- tetragonal TiCoAgCu (space group P4mm, tetragonal), at 8 GPa: DFT-r2SCAN basal-plane resistivity scaling figure of merit (ρ0λ) 10.13 10⁻¹⁶ Ω m², c-axis resistivity scaling figure of merit (ρ0λ) 12.55 10⁻¹⁶ Ω m²
- MgBeZn2Te4 (space group R3m), -0.8% biaxial strain in the (10-10) plane: DFT-HSE06 calculated bandgap 2.61 eV
- FrRbAg2Te2 (space group P-3m1): DFT-PBEsol enthalpy of formation -0.60 eV atom⁻¹
- monoclinic Cd2Si2AsP3 (space group C2, monoclinic): DFT-PBEsol lowest optical-branch frequency at the BZ center (negative for an imaginary mode) 57.81 cm-1
- rhombohedral Si5GeSn4 (space group R3m, rhombohedral): MACE-MPA-0 (machine-learned potential) enthalpy of formation 0.13 eV atom⁻¹
- tetragonal TiPt4 (space group I4/m, tetragonal): EAM (force field) K0 237 GPa
- trigonal YIrCoO6 (space group P312, trigonal): DFT-PBEsol (remark: not the ground state; without LO-TO splitting) ω_max(Γ) 703 cm-1
- rhombohedral ScIn2AlN4 (space group R-3m, rhombohedral), at 2 GPa: PET-OMAD-S (machine-learned potential) (remark: without LO-TO splitting) ω_max(Γ) 645 cm-1
- orthorhombic RbPSe3 (space group Immm, orthorhombic): DFT-PBEsol enthalpy of formation -0.50 eV atom⁻¹
- defect chalcopyrite ZnGa2Te4: DFT-PBEsol cell volume per atom 29.6 Å^3/atom
- monoclinic Cd2Si2PAs3 (space group C2, monoclinic): DFT-PBEsol K0 71 GPa
- monoclinic Ag2Al2Se3S (space group C2, monoclinic): DFT-PBEsol K0 55 GPa
- tetragonal Ca2AgCd (space group P4/mmm, tetragonal): DFT (LDA) mean density of states in a window of roughly ±0.2 eV centred on EF 0.750 states/eV per atom
- W2SnSe4STe (space group Cm): DFT (LDA) (remark: doubtful: it includes the strain energy of another functional's geometry) mixing energy relative to W2SnS5Te and W2SnSe5Te in the Cm structure -6.468 meV atom⁻¹
- rhombohedral HfTaTi3Ir (space group R3m, rhombohedral): DFT-PBEsol cell volume per atom 16.8 Å^3/atom
- hexagonal BCl3 (space group P6_3/m, hexagonal), at 3 GPa: PET-OMat-S+D3(BJ) (machine-learned potential) (remark: without LO-TO splitting) ω_max(Γ) 926 cm-1
- wurtzite ZnS (space group P6_3mc, hexagonal), ε_biax = -1% in the (10-10) plane: PBEsol on HSE06 bands + spin-orbit coupling μn (directional avg., T = 300 K) 443.6 cm² V⁻¹ s⁻¹, average electron mobility μe parallel to the strain plane at room temperature 444.2 cm² V⁻¹ s⁻¹, electron mobility μe normal to the strain plane at room temperature 442.6 cm² V⁻¹ s⁻¹, p-type carrier mobility at room temperature (orientational average) 50.80 cm² V⁻¹ s⁻¹, μh (strain-plane average, 300 K) 60.31 cm² V⁻¹ s⁻¹, out-of-plane hole mobility at room temperature (normal to the strain plane) 31.77 cm² V⁻¹ s⁻¹; vs observed: unstrained ZnS (phase not stated): electron mobility 180 cm²/(V s) (300 K, high purity), hole mobility 10 cm²/(V s) (300 K, high-purity)
- triclinic Li2AlInSeS3 (space group P1, triclinic): r2SCAN+D4 (remark: doubtful: it includes the strain energy of another functional's geometry) mixing energy relative to Li2Al2SeS3 and Li2In2SeS3 in the C2 structure -0.568 meV atom⁻¹
- TiNi2Pb (space group Fm-3m): OFR2 mean density of states in a window of roughly ±0.2 eV centred on EF 0.630 states/eV per atom, ⟨vF⟩ 3.358 10⁵ m/s
- WC-type ZrTe: AM05 (remark: without LO-TO splitting) ω_max(Γ) 212 cm-1
- orthorhombic MgRuGa (space group Pmmm, orthorhombic): DFT-PBEsol polycrystalline transverse sound velocity 2.960 km s⁻¹, Debye temperature from elastic wave velocities 375.6 K
- monoclinic CsGeFBr2 (space group P2_1/m, monoclinic): DFT-r2SCAN enthalpy of formation -1.76 eV atom⁻¹
- Hf2PdAl3 (space group R-3m): r2SCAN+D3(BJ) mean density of states in a window of roughly ±0.2 eV centred on EF 0.735 states/eV per atom
- 33R-SiC, ε_biax = +0.5% in the (11-20) plane: PET-OMat-S (machine-learned potential) E_strain 0.826 meV atom⁻¹, mean in-plane stress σ∥ (positive = tensile) 2.565 GPa